Calculated properties

* La₃IrSi₃ (lanthanum iridium silicide) (No. 12): r2SCAN magnetic moment 0.00 μB per atom
* AlSe (aluminum selenide) (No. 160): r²SCAN+rVV10 mean Bader charge on selenium atoms -1.49 e
* La₃Ga₃Si (lanthanum gallium silicide) (No. 44): r2SCAN elastic constant C11 128 GPa, elastic constant C12 31.4 GPa, elastic constant C13 24.1 GPa, elastic constant C22 98.5 GPa, elastic constant C23 38.1 GPa, elastic constant C33 128 GPa
* Pd₄Pt₃Ag intermetallic (No. 12): r2SCAN mean Bader charge on palladium atoms 0.08 e, mean Bader charge on platinum atoms -0.17 e, mean Bader charge on silver atoms 0.19 e
* Hf₄RhGa intermetallic (No. 97): r2SCAN N(EF) including spin-orbit coupling 0.57 per eV per atom
* Y₄Ru₃Ag intermetallic (No. 123): r2SCAN interband part of Im ε(ω) at a photon energy of 0.5 eV 70, interband part of Im ε(ω) at a photon energy of 0.75 eV 36, interband part of Im ε(ω) at a photon energy of 1 eV 24, interband part of Im ε(ω) at a photon energy of 1.25 eV 18, interband part of Im ε(ω) at a photon energy of 1.5 eV 14, interband part of Im ε(ω) at a photon energy of 2 eV 12
* Bi₃BS₆ (No. 36): r²SCAN shifted to the HSE06 gap + SOC refractive index along the a axis at 589 nm 4.85, b-axis refractive index at 589 nm 4.45, c-axis refractive index at 589 nm 4.82
* KLaCdBr₆ (potassium lanthanum cadmium bromide) (No. 163): r²SCAN+rVV10 in-plane (ab) hole effective mass 9.1 m₀, effective mass of holes in the c direction 6.0 m₀
* NaEuAs₂O₇ (No. 5): r2SCAN E_form -1.97 eV/atom
* Ce₂YSc₃P₆ (cerium yttrium scandium phosphide) (No. 12): r2SCAN E_form -1.71 eV/atom
* Sc4Mg3In (R-3m): r2SCAN bare Drude plasma energy 2.95 eV, energy of the lowest plasmon mode 12.20 eV, localised surface plasmon Q factor (−ε1/ε2) for 633 nm light 0.21, solar absorptivity of the opaque material 44 %, T_vis of a 10 nm film 28 %, bandwidth of hyperbolic dispersion 0.00 eV
* NaTlTcF₆ (sodium thallium technetium fluoride) (No. 163): r²SCAN shifted to the HSE06 gap RI (long-wavelength limit) 1.56, ε∞ 2.44, n(589 nm) 1.58, optical birefringence (λ → ∞) 0.001, optical birefringence at 589 nm 0.002, Abbe's number 41
* β-NaCaAlF₆: r²SCAN + SOC SOC-induced valence-band spin splitting 9 meV, spin splitting ΔCB 0.00 meV
* BiAl₂BO₆ (No. 15): r²SCAN + SOC SOC-induced valence-band spin splitting 0.00 meV, valence-band spin-splitting strength αv 0.00 eV Å, spin splitting ΔCB 0.00 meV, conduction-band spin-splitting constant α 0.00 eV Å
* Sr₄Pt₂Al₃ intermetallic (No. 12): r2SCAN elastic constant C44 24.2 GPa, elastic constant C55 21.0 GPa, elastic constant C66 29.4 GPa, elastic constant C15 -0.9 GPa, elastic constant C25 -4.9 GPa, elastic constant C35 8.0 GPa
* V₃W₄Mo₄ intermetallic (No. 12): r2SCAN mean Bader charge on vanadium atoms 0.73 e, mean Bader charge on tungsten atoms -0.38 e, mean Bader charge on molybdenum atoms -0.17 e
* Ca₂GdBiO₆ (calcium gadolinium bismuth oxide) (No. 146): r2SCAN E_hull 6 meV per atom, cohesion energy 5.37 eV/atom, D_calc 6.20 g/cc, formation energy per atom including spin-orbit coupling -2.574 eV/atom
* Cs₂CdI₂Cl₂ (No. 139): r²SCAN shifted to the HSE06 gap + SOC direct absorption onset at α = 1 μm⁻¹ 3.36 eV, computed blueshift of the absorption onset from the bandgap 0.25 eV, direct absorption onset at α = 10 μm⁻¹ 4.45 eV, direct contribution to the absorption coefficient at 589 nm 0.00 per μm, η_max of an ideal 0.5 μm thick solar cell (direct transitions only) 2.0 %
* BaAg₆Sn₂ intermetallic (No. 123): r2SCAN optical reflectivity R at 450 nm 56 %, optical reflectivity R at 550 nm 61 %, optical reflectivity R at 633 nm 58 %, optical reflectivity R at 650 nm 57 %
* Zr₅Ge₂Bi₂ (No. 64): r2SCAN dip position in the reflection spectrum 440 nm, reflectivity at the dip 40 %
* La₂MgMoO₆ (lanthanum magnesium molybdenum oxide) (No. 2): HSE06 largest magnitude of the magnetisation integrated over one Mo-centred atomic sphere 1.04 μB
* Cu₃NiSe₄ (copper nickel selenide) (No. 215): r2SCAN cell volume per atom 19.9 Å3/atom
* ScPu2Cl6 (C2/m): r²SCAN+rVV10 computed full band gap of the gapped spin channel 4.65 eV
* CuAsF₆ (No. 225): r2SCAN L* value 63, a* value -20, CIE b* 7, CIE 1976 a,b chroma 21
* ZrBr₃ (zirconium bromide) (No. 193): r²SCAN+rVV10 magnetic moment 0.00 μB per atom
* BaTb2Te4 (Pnma): HSE06 (remark: 4f levels left out) computed minimum direct band gap 1.34 eV, computed band gap with SOC 1.12 eV, computed min. direct gap (incl. SOC) 1.12 eV
* Sc2PtSi2 (P4/mbm): r2SCAN elastic constant C11 259 GPa, elastic constant C12 114 GPa, elastic constant C13 79.1 GPa, elastic constant C33 221 GPa, elastic constant C44 95.6 GPa, elastic constant C66 108 GPa
* Sc₄RhPd₂Zn intermetallic (No. 166): r2SCAN mean Bader charge on scandium atoms 1.57 e, mean Bader charge on rhodium atoms -1.81 e, mean Bader charge on palladium atoms -1.72 e, mean Bader charge on zinc atoms -1.02 e
* La₃CoAl₃Ge₂ (lanthanum cobalt aluminum germanide) (No. 189): r2SCAN bulk resistivity times mean free path along the axis where the product is largest 49.9 ×10⁻¹⁶ Ω m²
* Ca₂AlSi₂ (calcium aluminum silicide) (No. 127): r2SCAN (remark: metallic, and in good metals electrons carry most of the heat) B/G 1.19, longitudinal acoustic velocity 7.28 km/s, speed of sound (transverse waves) 4.58 km/s, vm 5.04 km/s, TD 540 K, minimum lattice thermal conductivity 1.2 W/mK
* RbLa2C6O6N6Cl (P63/m): HSE06 computed minimum direct band gap 6.05 eV, computed band gap with SOC 5.93 eV
* Zn₃AsI₃ (No. 6): r²SCAN+rVV10 mean Zn Bader volume 16.5 Å3, mean As Bader volume 30.6 Å3, mean I Bader volume 44.1 Å3